GGA-PBEsol gives a nanosheet of Hf3NbSe8 a density of states within about 0.2 eV of the Fermi energy of 0.365 states/eV per atom.

revPBE predicts that orthorhombic TiHf [Pmm2] has a density of states within about 0.2 eV of the Fermi energy of 0.877 states/eV per atom.

r²SCAN gives orthorhombic PtCu5 [Cmmm] (-2% uniaxial deformation along [001]) a density of states within about 0.2 eV of the Fermi energy of 0.289 states/eV per atom, an elastic strain energy of 1.627 meV atom⁻¹ and a σ (uniaxial, tension positive) of -1.656 GPa.

GGA-PBEsol gives monoclinic CoNbAl6 [C2/m] (with the lattice vectors of TiNbAl6) a density of states within about 0.2 eV of the Fermi energy of 0.488 states/eV per atom.

r²SCAN predicts that cubic elemental bismuth [Fm-3m] has a density of states within about 0.2 eV of the Fermi energy of 0.724 states/eV per atom and a mean carrier speed at the Fermi energy of 12.60 10⁵ m/s.

r²SCAN predicts that Nb3CN2 [P-3m1] has a density of states within about 0.2 eV of the Fermi energy of 0.424 states/eV per atom.

PW91 gives diamond cubic elemental tin ([001] axis strained by +1.6%, remaining dimensions unchanged) a density of states within about 0.2 eV of the Fermi energy of 0.072 states/eV per atom.

WC predicts that CoPtFe2 [P2/m] has a density of states within about 0.2 eV of the Fermi energy of 1.026 states/eV per atom, a mean carrier speed at the Fermi energy of 2.697 10⁵ m/s, a spin polarisation of the electronic states near the Fermi level of -62.77 % and a maximum spin magnetic moment on a single atom of 2.793 Bohr magnetons.

r²SCAN predicts that tetragonal In3PSb2 [I4/mmm] has a density of states within about 0.2 eV of the Fermi energy of 0.551 states/eV per atom.

LDA (VWN) gives hexagonal Ti6GaSb [P-6m2] (at 5 GPa) a density of states within about 0.2 eV of the Fermi energy of 1.000 states/eV per atom.

rSCAN gives ZnCuSi2 [Pmn21] (on the lattice of CoCuSi2) a density of states within about 0.2 eV of the Fermi energy of 0.309 states/eV per atom.

GGA-PBE predicts that trigonal Pt2Al3 [P-3m1] has a density of states within about 0.2 eV of the Fermi energy of 0.177 states/eV per atom.

PBEsol+D3(BJ) gives monoclinic Au3CuSn4 [P2/m] (-1.5% uniaxial deformation along [001]) a density of states within about 0.2 eV of the Fermi energy of 0.337 states/eV per atom.

GGA-PBE predicts that alpha-NiS [P63/mmc] (+1.5% uniaxial strain along [1-100], other dimensions held) has a density of states within about 0.2 eV of the Fermi energy of 0.677 states/eV per atom, a mean carrier speed at the Fermi energy of 3.275 10⁵ m/s, an elastic strain energy of 1.400 meV atom⁻¹ and a σ (uniaxial, tension positive) of 2.475 GPa.

r²SCAN predicts that rhombohedral InBP2 [R3m] (-2% (0001) biaxial strain) has a density of states within about 0.2 eV of the Fermi energy of 0.080 states/eV per atom.

GFN1-xTB (tight binding) predicts that orthorhombic SbB3N4 [Imm2] has a density of states within about 0.2 eV of the Fermi energy of 0.324 states/eV per atom.

rSCAN predicts that monoclinic NbMo3N4 [P2/m] has a density of states within about 0.2 eV of the Fermi energy of 0.471 states/eV per atom.

GGA-PBEsol predicts that C15 HfZn2 has a density of states within about 0.2 eV of the Fermi energy of 1.163 states/eV per atom.

r²SCAN gives rhombohedral Hg2PBr [R-3m] a density of states within about 0.2 eV of the Fermi energy of 0.293 states/eV per atom and a mean carrier speed at the Fermi energy of 6.611 10⁵ m/s.

GGA-PBEsol predicts that cubic NiCoAl [F-43m] (-1.5% (001) biaxial strain) has a density of states within about 0.2 eV of the Fermi energy of 1.562 states/eV per atom, a mean carrier speed at the Fermi energy of 1.641 10⁵ m/s, a spin polarisation of the electronic states near the Fermi level of -65.65 % and a maximum spin magnetic moment on a single atom of 0.698 Bohr magnetons.

GGA-PBE gives CaBe2Ge2-type LaNi2As2 (-3.6% (001) biaxial strain) a density of states within about 0.2 eV of the Fermi energy of 0.500 states/eV per atom, an elastic strain energy of 23.61 meV atom⁻¹ and an average in-plane stress (tensile positive) of -6.158 GPa.

r2SCAN+rVV10 predicts that trigonal Si3C [P3m1] has a density of states within about 0.2 eV of the Fermi energy of 0.190 states/eV per atom and a mean carrier speed at the Fermi energy of 4.918 10⁵ m/s.

optB88-vdW predicts that orthorhombic Zr2HfTaGe4 [Pmmm] (+1% biaxial strain in (010), no Poisson relaxation) has a density of states within about 0.2 eV of the Fermi energy of 0.452 states/eV per atom.

GGA-PBE predicts that Sr2ZrRuO6 [C2/m] (+1.5% uniaxial strain along [100]) has a density of states within about 0.2 eV of the Fermi energy of 0.261 states/eV per atom, a spin polarisation of the electronic states near the Fermi level of -98.19 %, a maximum spin magnetic moment on a single atom of 1.411 Bohr magnetons, an elastic strain energy of 1.768 meV atom⁻¹ and a σ (uniaxial, tension positive) of 2.790 GPa.

optB86b-vdW gives rhombohedral HfZrWMo3 [R3m] (-1.5% (0001) biaxial strain) a density of states within about 0.2 eV of the Fermi energy of 0.507 states/eV per atom.

r²SCAN predicts that monoclinic Cr3Ru3P2 [Pm] (with the lattice vectors of Mo3Ru3P2) (remark: doubtful) has a density of states within about 0.2 eV of the Fermi energy of 0.773 states/eV per atom, a spin polarisation of the electronic states near the Fermi level of 10.03 % and a maximum spin magnetic moment on a single atom of 3.222 Bohr magnetons.

GGA-PBE predicts that cubic IrCoNiAl [F-43m] has a density of states within about 0.2 eV of the Fermi energy of 0.765 states/eV per atom, a mean carrier speed at the Fermi energy of 2.549 10⁵ m/s, a maximum spin magnetic moment on a single atom of 1.326 Bohr magnetons, an isotropically averaged Drude plasma energy of 4.414 eV and an orientationally averaged ρλ figure of merit of 11.41 10⁻¹⁶ Ω m².

GGA-PBEsol gives Th3Al2 [P4/mbm] a density of states within about 0.2 eV of the Fermi energy of 1.146 states/eV per atom, a Voigt–Reuss–Hill shear modulus of 37.33 GPa, an E_Hill of 95.16 GPa, a single-crystal elastic constant C11 of 117.3 GPa, a single-crystal elastic constant C12 of 67.45 GPa and a single-crystal elastic constant C13 of 49.35 GPa.

PW91 gives rhombohedral CuZn [R-3m] (+2.25% biaxial strain in (0001), no Poisson relaxation) a density of states within about 0.2 eV of the Fermi energy of 0.275 states/eV per atom.

r²SCAN predicts that C15 ZrV2 (+1.2% (001) biaxial strain) has a density of states within about 0.2 eV of the Fermi energy of 2.075 states/eV per atom, an elastic strain energy of 0.576 meV atom⁻¹ and an average in-plane stress (tensile positive) of 0.323 GPa.

GGA-PBE gives tetragonal WSiAs [P4/nmm] a density of states within about 0.2 eV of the Fermi energy of 0.516 states/eV per atom, a Voigt–Reuss–Hill shear modulus of 79.41 GPa, an E_Hill of 205.6 GPa, a single-crystal elastic constant C11 of 226.8 GPa, a single-crystal elastic constant C12 of 146.2 GPa and a single-crystal elastic constant C13 of 121.3 GPa.

LDA predicts that Li2CdSn [P-6m2] has a density of states within about 0.2 eV of the Fermi energy of 0.475 states/eV per atom and a mean carrier speed at the Fermi energy of 8.529 10⁵ m/s.